DFT results

Compound  System  Functional  Remark  Isotropic ¹⁴N hyperfine coupling a [MHz]  Axial ¹⁴N hyperfine coupling b (A∥ = a + 2b) [MHz]
beta-silicon nitride  B–vacancy complex (B_Si–V_N), charge -1, spin 1/2, on the N site with 3 Si at a mean 1.73 Å, about Cs symmetry, nucleus: N with 3 Si at 1.71 to 1.81 Å, 1.81 Å from the atom with the most spin, mean of 2 alike  r²SCAN on HSE06 geometries  this charge is never the stable one; in a test radical the isotropic part was over 25% off the all-electron value  9.33  0.55